Calculations on a neutral v_S center (site 1 of 3) in Cd₃Hg₃S₅Te (No. 8) (vs. pure elements, 36 atoms/cell) with SevenNet-l3i5 (machine-learned potential) yield a formation energy of 1.60 eV.